First-principles data

With r²SCAN+rVV10, we obtain for the reaction HfCl4 → HfCl3* + Cl* at a full inhibitor layer of aniline (bound by aniline → C6H6N* + ½ H2; 2.4 per nm²), less one molecule per cell, on bare Ta(110) (1.23 nm² cell) a TS bond length of the reacting Hf–Cl pair of 3.65 Å, a TS bond length of the reacting Hf–Ta pair of 3.73 Å and a TS bond length of the reacting Cl–Ta pair of 2.42 Å. Calculations on the reaction Ru(tmm)(CO)3 → C7H5O3Ru* + H* (by C-H scission; Ru(tmm)(CO)3 = tricarbonyl(trimethylenemethane)ruthenium) at a full inhibitor layer of CF3C2H4SH (bound by CF3C2H4SH → C3H4SF3* + ½ H2; 5.7 per nm²) on bare (0001) face of ruthenium (lateral cell area 1.57 nm², under 10 Pa of gas) with transition-state theory on r²SCAN+rVV10 (remark: not checked against measurements; a surface atom is drawn up, over an unknown barrier; from a constrained structure, not a true saddle; with estimated vibrations) yield a base-10 logarithm of the unimolecular rate constant from the adsorbed state in s⁻¹ at 250 °C of -56.9. Calculations on MoF6 adsorbed on Mo(110), with half a layer of O in threefold hollows (2×1) (1.12 nm² cell) with transition-state theory on rev-vdW-DF2//r²SCAN+rVV10 (remark: not checked against measurements; includes a rearrangement of the surface) yield an Arrhenius activation energy E<sub>a</sub>,des for desorption of the intact molecule, T = 250 °C of 1.42 eV, a 150 °C rate constant for desorption as the intact molecule, as log10(k/s⁻¹) of -0.8, a 250 °C rate constant for desorption as the intact molecule, as log10(k/s⁻¹) of 2.4, a 350 °C rate constant for desorption as the intact molecule, as log10(k/s⁻¹) of 4.6 and a 450 °C rate constant for desorption as the intact molecule, as log10(k/s⁻¹) of 6.2. With transition-state theory on rev-vdW-DF2//r²SCAN+rVV10, we obtain for dicarbonyl(cyclopentadienyl)cobalt adsorbed on a full inhibitor layer of aniline (bound by aniline → C6H6N* + ½ H2; 2.0 per nm²) on bare (0001) face of cobalt (lateral cell area 1.47 nm², under 10 Pa of gas) (remark: not checked against measurements; the inhibitors move aside, over an unknown barrier; with estimated vibrations) a base-10 logarithm of the equilibrium fractional coverage of the intact adsorbate at 250 °C, without reactions of -7.2. With HSE06-D3(BJ)//r²SCAN+rVV10, we obtain for the reaction O-H* + Hf(NMe2)4 → O-Hf(NMe2)3* + HNMe2 (Hf(NMe2)4 = tetrakis(dimethylamido)hafnium) at a full inhibitor layer of p-toluidine (bound by toluidine + OH* → C7H8N* + H2O; 4.2 per nm²), less one molecule per cell, on a-HfO<sub>2</sub> with an OH site density of 6.7 sites/nm² (1.19 nm² supercell) (remark: not checked against measurements; one patch of a glass that a learned potential made) an energy of the separated products relative to the separated reactants of -0.03 eV. Calculations on bis(cyclopentadienyl)ruthenium adsorbed on Si(100)-(2×1) with one Si–OH and one Si–H per dimer and all Si–OH sites along the same edge of the row (1.18 nm² supercell) with transition-state theory on r²SCAN+rVV10 (remark: not checked against measurements) yield an Arrhenius activation energy E<sub>a</sub>,des for desorption of the intact molecule, T = 250 °C of 0.75 eV, a log10 of the frequency factor for molecular desorption in s⁻¹ at 250 °C of 16.6, a 150 °C rate constant for desorption as the intact molecule, as log10(k/s⁻¹) of 7.6, a 250 °C rate constant for desorption as the intact molecule, as log10(k/s⁻¹) of 9.3, a 350 °C rate constant for desorption as the intact molecule, as log10(k/s⁻¹) of 10.5 and a 450 °C rate constant for desorption as the intact molecule, as log10(k/s⁻¹) of 11.3. With transition-state theory on r²SCAN+rVV10, we obtain for the reaction Ru(EtCp)2 → Ru(EtCp)* + EtCp* (Ru(EtCp)2 = bis(ethylcyclopentadienyl)ruthenium) on pristine TiC(100) (lateral cell area 1.21 nm², under 10 Pa of gas) (remark: this method missed its lab check on sticking probabilities; a structure isn't fully relaxed; crowded by its periodic images; with estimated vibrations) a common logarithm of the net per-site reaction rate in s⁻¹ at 150 °C, competition from other reactions ignored of -16.0, a common logarithm of the net per-site reaction rate in s⁻¹ at 250 °C, competition from other reactions ignored of -13.2, a common logarithm of the net per-site reaction rate in s⁻¹ at 350 °C, competition from other reactions ignored of -11.2 and a common logarithm of the net per-site reaction rate in s⁻¹ at 450 °C, competition from other reactions ignored of -10.2. With HSE06-D3(BJ)//r²SCAN+rVV10, we obtain for tetrakis(ethylmethylamido)hafnium adsorbed on amorphous Al<sub>2</sub>O<sub>3</sub> with 7.2 × 10¹⁴ F atoms/cm² (2.22 nm² supercell) (remark: not checked against measurements; includes a rearrangement of the surface; one patch of a glass that a learned potential made; the slab has a lower form) a non-dissociative adsorption energy (negative if bound) of -3.02 eV.